Crystal & Space group & Case & Functional & Remark & Result \\
\hline
Fe$_{10}$S$_{21}$Zn$_6$ & P1 & - & r2SCAN meta-GGA & - & shear modulus 21 GPa; Young's modulus 52 GPa \\
MgN$_3$ScZr(11-20) surface & R3m & - & r2SCAN meta-GGA & - & surface energy 2.23 J/m² \\
B$_2$PS & P-3m1 & - & derived from diffusion Monte Carlo on cohesion (with LDA's fixed nodes) and from the RPA on formation and cohesion (on r2SCAN's orbitals) & - & shortfall of the RPA's cohesive energy 0.27 eV per atom \\
BaNi$_2$Pd$_3$ & P6/mmm & - & r2SCAN meta-GGA & - & formation energy -0.20 eV per atom \\
B$_2$C$_2$Mg(100) surface & Pnnm & - & r2SCAN+rVV10 & may be polar & surface energy 1.99 J/m² \\
CaHf$_5$Pd & P2$_1$/m & - & r2SCAN meta-GGA & - & volume 22.8 Å³ per atom \\
BiIr2O7 & P2/c & - & r2SCAN+rVV10 & the magnetic order is undecided & magnetic moment 0.04 μB per atom \\
Co$_3$Ni$_4$Pt(111) surface & Pmmm & - & r2SCAN meta-GGA & - & surface energy 2.29 J/m² \\
CuO$_3$Ta & R-3c & - & r2SCAN+U+rVV10 & - & density 8.85 g/cm³ \\
Sn$_2$V$_2$Zn & Pm & - & r2SCAN meta-GGA & - & formation energy -0.02 eV per atom \\
Co$_3$Cu$_5$ & R-3m & - & r2SCAN meta-GGA & - & density 9.17 g/cm³; energy above competing phases 21 meV/atom; cohesive energy 4.19 eV/atom; states at Fermi level 0.46 per eV per atom \\
K$_2$Sb$_2$Te$_5$Zn & Pnma & - & HSEsol & - & formation energy -0.58 eV per atom \\
C$_4$N$_3$Zr$_8$(010) surface & C2/m & - & r2SCAN meta-GGA & - & surface energy 1.71 J/m² \\
NaCoTaO4 & P1 & - & r2SCAN+U & - & volume 11.4 Å³ per atom \\
As$_3$ScW & C2/m & - & r2SCAN+rVV10 & - & magnetic moment 0.00 μB per atom \\
CdTe & Pbca & (210) surface & r2SCAN meta-GGA & - & surface energy 0.22 J/m² \\